Crystal & Symmetry & Theory & Result \\
\hline
CsK2In3F12 & R-3m & DFT-r2SCAN & mean Bader atomic volume of cesium 32.4 Å^3; mean Bader atomic volume of potassium 22.4 Å^3; mean Bader atomic volume of indium 11.2 Å^3; mean Bader atomic volume of fluorine 17.4 Å^3 \\
Co$_{13}$Rh$_3$ & P-6m2, no. 187 & DFT-r2SCAN & mean Bader atomic volume of cobalt 10.7 Å^3; mean Bader atomic volume of rhodium 15.0 Å^3 \\
Bi$_2$MgZr & P4/mmm, no. 123 & r²SCAN+rVV10 & mean Bader atomic volume of magnesium 8.5 Å^3; mean Bader atomic volume of zirconium 19.9 Å^3; mean Bader atomic volume of bismuth 35.4 Å^3 \\
Cr$_3$MnTe$_8$ & R-3m, no. 166 & r²SCAN+rVV10 & mean Bader atomic volume of manganese 12.1 Å^3; mean Bader atomic volume of chromium 11.8 Å^3; mean Bader atomic volume of tellurium 34.2 Å^3 \\
Cl$_6$MnNa$_3$ & P2$_1$/c, no. 14 & r²SCAN+U & mean Bader atomic volume of sodium 9.6 Å^3; mean Bader atomic volume of manganese 9.6 Å^3; mean Bader atomic volume of chlorine 31.6 Å^3 \\
Ba2ZnGa3 & Cm & DFT-r2SCAN & mean Bader atomic volume of barium 27.4 Å^3; mean Bader atomic volume of zinc 22.6 Å^3; mean Bader atomic volume of gallium 25.8 Å^3 \\
vacancy-ordered double perovskite Cs$_2$I$_6$Pd & - & r²SCAN+rVV10 & mean Bader atomic volume of cesium 37.5 Å^3; mean Bader atomic volume of palladium 16.4 Å^3; mean Bader atomic volume of iodine 44.7 Å^3 \\
CoGe$_2$Mg$_2$Ni & Ibam, no. 72 & DFT-r2SCAN & mean Bader atomic volume of magnesium 6.2 Å^3; mean Bader atomic volume of cobalt 14.2 Å^3; mean Bader atomic volume of nickel 14.4 Å^3; mean Bader atomic volume of germanium 26.0 Å^3 \\
Cr$_2$Mn$_3$O$_{24}$P$_6$Ti & P1, no. 1 & r²SCAN+U & mean Bader atomic volume of manganese 8.5 Å^3; mean Bader atomic volume of chromium 8.8 Å^3; mean Bader atomic volume of titanium 6.8 Å^3; mean Bader atomic volume of phosphorus 2.8 Å^3; mean Bader atomic volume of oxygen 14.8 Å^3 \\
C$_{24}$H$_{20}$N$_2$O$_{10}$Pb$_2$ & P-1, no. 2 & r²SCAN+rVV10 & mean Bader atomic volume of nitrogen 16.0 Å^3; mean Bader atomic volume of hydrogen 5.7 Å^3; mean Bader atomic volume of lead 23.9 Å^3; mean Bader atomic volume of carbon 8.7 Å^3; mean Bader atomic volume of oxygen 16.2 Å^3 \\
BaZrSe3 & Pm-3m & r²SCAN+rVV10 & mean Bader atomic volume of barium 29.6 Å^3; mean Bader atomic volume of zirconium 12.8 Å^3; mean Bader atomic volume of selenium 33.8 Å^3 \\
Hf$_3$La$_4$O$_{12}$ & P-1, no. 2 & DFT-r2SCAN & mean Bader atomic volume of lanthanum 18.4 Å^3; mean Bader atomic volume of hafnium 10.6 Å^3; mean Bader atomic volume of oxygen 14.4 Å^3 \\
Al$_3$PtSc$_2$ & P6$_3$/mmc, no. 194 & DFT-r2SCAN & mean Bader atomic volume of scandium 12.1 Å^3; mean Bader atomic volume of platinum 35.6 Å^3; mean Bader atomic volume of aluminum 14.6 Å^3 \\
As$_6$PdRu & C2/m, no. 12 & DFT-r2SCAN & mean Bader atomic volume of ruthenium 16.9 Å^3; mean Bader atomic volume of palladium 17.6 Å^3; mean Bader atomic volume of arsenic 20.1 Å^3 \\
GdNpSe$_4$ & Imm2, no. 44 & r²SCAN+rVV10 & mean Bader atomic volume of gadolinium 16.9 Å^3; mean Bader atomic volume of neptunium 20.0 Å^3; mean Bader atomic volume of selenium 28.2 Å^3 \\
HgLi2GeF8 & C2/m, no. 12 & DFT-r2SCAN & mean Bader atomic volume of lithium 3.3 Å^3; mean Bader atomic volume of mercury 18.8 Å^3; mean Bader atomic volume of germanium 5.4 Å^3; mean Bader atomic volume of fluorine 14.0 Å^3 \\
HfS$_4$Sr$_2$ & P2$_1$/m, no. 11 & r²SCAN+rVV10 & mean Bader atomic volume of strontium 19.4 Å^3; mean Bader atomic volume of hafnium 14.1 Å^3; mean Bader atomic volume of sulfur 34.0 Å^3 \\
ordered BaPd$_2$As$_{1.5}$P$_{0.5}$ & P-4m2, no. 115 & DFT-r2SCAN & mean Bader atomic volume of barium 24.1 Å^3; mean Bader atomic volume of palladium 19.4 Å^3; mean Bader atomic volume of arsenic 21.0 Å^3; mean Bader atomic volume of phosphorus 19.1 Å^3 \\
AgCl$_8$K$_4$Rb$_3$ & C2/m, no. 12 & r²SCAN+rVV10 & mean Bader atomic volume of rubidium 27.4 Å^3; mean Bader atomic volume of potassium 21.5 Å^3; mean Bader atomic volume of silver 23.6 Å^3; mean Bader atomic volume of chlorine 37.1 Å^3 \\
Cl$_{12}$Cs$_4$GeSb$_2$ & R-3m, no. 166 & r²SCAN+rVV10 & mean Bader atomic volume of cesium 38.3 Å^3; mean Bader atomic volume of germanium 15.1 Å^3; mean Bader atomic volume of antimony 18.3 Å^3; mean Bader atomic volume of chlorine 32.4 Å^3 \\
C$_3$Mg$_2$ & Pnnm, no. 58 & DFT-r2SCAN & mean Bader atomic volume of magnesium 5.6 Å^3; mean Bader atomic volume of carbon 17.1 Å^3 \\
CeO$_5$V$_2$ & Cmcm, no. 63 & r²SCAN+U & mean Bader atomic volume of cerium 16.9 Å^3; mean Bader atomic volume of vanadium 7.3 Å^3; mean Bader atomic volume of oxygen 12.1 Å^3 \\
AgCa$_2$O$_6$W & P1, no. 1 & DFT-r2SCAN & mean Bader atomic volume of silver 15.8 Å^3; mean Bader atomic volume of calcium 12.1 Å^3; mean Bader atomic volume of tungsten 8.8 Å^3; mean Bader atomic volume of oxygen 13.8 Å^3 \\
ordered Hg$_{0.5}$Cd$_{0.5}$ReO$_4$ & C2/m, no. 12 & r²SCAN+rVV10 & mean Bader atomic volume of mercury 43.0 Å^3; mean Bader atomic volume of cadmium 14.1 Å^3; mean Bader atomic volume of rhenium 11.9 Å^3; mean Bader atomic volume of oxygen 17.2 Å^3 \\